With r2SCAN+rVV10, we obtain for polar Pca2₁ HfO₂ with cation-site fractions of 6.25% Ba and 6.25% Mo (zero stress, one Hf₂₈Ba₂Mo₂O₆₄ SQS supercell, coherent switching, oxygen moving across the cation planes, Pbcm pathway) an average displacement of the anions with respect to the cations of 0.737 Å and an average dynamical charge per anion along the switching path of -2.03 e. With r2SCAN+rVV10, we obtain for wurtzite GaN co-doped with Mg (16.7% of cation sites) and Zr (16.7% of cation sites) ((0001) layer under equibiaxial strain of +2%, one Ga₃₂Mg₈Zr₈N₄₈ special quasi-random cell, domain-wall-free polarity inversion through the h-BN-like layered structure) an average displacement of the anions with respect to the cations of 1.094 Å and an average dynamical charge per anion along the switching path of -3.08 e. With r2SCAN+rVV10, we obtain for polar orthorhombic (Pca21) ZrO2 with Mg on 6.25% of the cation sites and W on 6.25% of the cation sites (stress-free, one quasi-random Zr28Mg2W2O64 cell, uniform polarization reversal through the tetragonal structure) an average displacement of the anions with respect to the cations of 0.553 Å and an average dynamical charge per anion along the switching path of -2.00 e. Calculations on polar orthorhombic (Pca21) Hf0.5Zr0.5O2 with Y on 6.25% of the cation sites and P on 6.25% of the cation sites (stress-free, one quasi-random Hf14Zr14Y2P2O64 cell, uniform polarization reversal with oxygen crossing the cation planes, through Pbcm) with r2SCAN+rVV10 yield an average displacement of the anions with respect to the cations of 0.842 Å and an average dynamical charge per anion along the switching path of -2.05 e. Calculations on wurtzite GaN co-doped with Ca (16.7% of cation sites) and Ti (16.7% of cation sites) ((0001) layer under equibiaxial strain of +2%, one Ga₃₂Ca₈Ti₈N₄₈ special quasi-random cell, domain-wall-free polarity inversion through the h-BN-like layered structure) with r2SCAN+rVV10 yield an average displacement of the anions with respect to the cations of 1.120 Å and an average dynamical charge per anion along the switching path of -3.15 e. With r2SCAN+rVV10, we obtain for ZnO (wurtzite), Si content 2.08% of cation sites, compensating cation vacancies 2.08% of cation sites (no applied stress, one quasirandom Zn₄₆SiO₄₈ supercell, single-domain homogeneous reversal by way of the h-BN-type structure) an average displacement of the anions with respect to the cations of 1.248 Å and an average dynamical charge per anion along the switching path of -1.99 e. Calculations on wurtzite GaN co-doped with Sr (8.33% of cation sites) and Hf (8.33% of cation sites) (no applied stress, one quasirandom Ga₄₀Sr₄Hf₄N₄₈ supercell, single-domain homogeneous reversal by way of the h-BN-type structure) with r2SCAN+rVV10 yield an average displacement of the anions with respect to the cations of 1.255 Å and an average dynamical charge per anion along the switching path of -3.00 e. Calculations on polar orthorhombic (Pca21) ZrO2 with Sr on 6.25% of the cation sites and Nb on 12.5% of the cation sites (stress-free, one quasi-random Zr26Nb4Sr2O64 cell, uniform polarization reversal with oxygen crossing the cation planes, through Pbcm) with r2SCAN+rVV10 yield an average displacement of the anions with respect to the cations of 0.779 Å and an average dynamical charge per anion along the switching path of -2.00 e. With r2SCAN+rVV10, we obtain for Al₀.₇₅Sc₀.₂₅N (wurtzite), Zr content 6.25% of cation sites, compensating cation vacancies 2.08% of cation sites ((0001) layer under equibiaxial strain of -3%, one Al₃₂Sc₁₂Zr₃N₄₈ special quasi-random cell, domain-wall-free polarity inversion through the h-BN-like layered structure) an average displacement of the anions with respect to the cations of 1.152 Å and an average dynamical charge per anion along the switching path of -2.92 e. Calculations on polar o-ZrO₂ with 6.25% of the cations replaced by Nd and 1.56% of the O sites left vacant as compensation ((111)-oriented film at 0% epitaxial strain, biaxial, one Zr₃₀Nd₂O₆₃ special quasirandom structure, uniform switching in which polar layers become spacers and vice versa) with r2SCAN+rVV10 yield an average displacement of the anions with respect to the cations of 0.515 Å and an average dynamical charge per anion along the switching path of -1.97 e. Calculations on ferroelectric orthorhombic ZrO₂ (space group Pca21) with 1.56% of the anion sites occupied by S (Pbcm-mediated uniform switching, O displaced through the metal planes, Zr₃₂O₆₃S supercell, no external stress) with r2SCAN+rVV10 yield an average displacement of the anions with respect to the cations of 0.663 Å and an average dynamical charge per anion along the switching path of -2.03 e.